Formula & Space group & Method & Unscreened free-electron (Drude) plasma energy [eV] & Minimum unscreened ħω_p over polarizations [eV] & Position of the lowest plasmon resonance [eV] & Percentage of solar radiation absorbed by an opaque slab [%] & Daylight transmittance of a 10 nm film [%] & Hyperbolic bandwidth [eV] \\
\hline
Pt2CoGa & I4/mmm & r²SCAN & 5.78 & 5.07 & 15.83 & 41 & 19 & 0.00 \\
LaZrNbN3 & P21/m & r²SCAN & 2.62 & 1.78 & 13.72 & 59 & 42 & 0.00 \\